Calculated properties

Formula, Space group, Case, Theory, Calculated band gap [eV], experimental value
O1 Sn1, Cmc21, under 4 GPa pressure, HSE06@PBE, 1.7, "O1 Sn1 (P4/nmm) at ambient pressure: band gap = 0.7 eV (indirect, approximate)"
Co2 Ge1 Ni2 Pb1, P3m1, -, DFT-PBEsol, 0.0, -